F interstitial near the amorphous HfO2/amorphous InGaZn4O7 interface, within amorphous InGaZn4O7, 0.4 Å off interface 2, attached to 2 Hf in charge state q = +1, to 1 Hf in charge state q = -1 / TASK (remark: one site in one model; the glass itself may hold the carrier; includes a wider rearrangement of the stack; involves a charge at which the stack's own anions bond to each other; the defect moves or rebonds away from this site; its depth differs with its charge; the same calculation in HSE06 missed its lab check) / transition level above valence band of amorphous InGaZn4O7 (+1/-1) 0.76 eV
Ga interstitial near the amorphous Al2O3/amorphous InGaZn4O7 interface, interface 1, 1.0 Å into a-InGaZn4O7, charge +3: bonded to 5 O, charge +1: bonded to 3 O + 1 Zn / HSE06 hybrid DFT (remark: one site in one model; one charge is only metastable; includes a wider rearrangement of the stack; the defect moves or rebonds away from this site; this method missed its lab check) / transition level above valence band of amorphous InGaZn4O7 (+3/+2) 3.77 eV / transition level below conduction band of amorphous InGaZn4O7 (+3/+2) -1.30 eV / transition level above valence band of amorphous Al2O3 (+3/+2) 3.66 eV / transition level below conduction band of amorphous Al2O3 (+3/+2) 1.77 eV / transition level above valence band of amorphous InGaZn4O7 (+3/+1) 2.91 eV / transition level below conduction band of amorphous InGaZn4O7 (+3/+1) -0.44 eV